Calculated properties

Calculations on the band of the C-C stretch of CH bonded to two C and Ru (the higher in wavenumber of 2 such; 2 modes per cell) at the reacting site after the step Si-H* + RuCp2 → Si-Ru(C5H5)* + CpH on Si(100)-(2×1)-H phase with all dimers doubly occupied as H–Si–Si–H (1.2 nm² cell) with GGA-PBEsol (remark: not checked against measurements; the product may have lower forms) yield an infrared intensity (per cell, field normal to the surface) of 0.8 km/mol.
With r2SCAN+rVV10, we obtain for the band of the Si-O stretch of OH bonded to Si (mixed with the motion of the slab's own bonds; one mode per cell) at the reacting site before the step O-SiH2I* + H2O → O-SiH2(OH)* + HI (earlier: SiH2I2 binds at O-H and loses I as HI) on SiO₂(101) (α-cristobalite, 4.9 single silanols/nm²) (1.6 nm² cell) (remark: not checked against measurements) an infrared intensity (per cell, field normal to the surface) of 47 km/mol.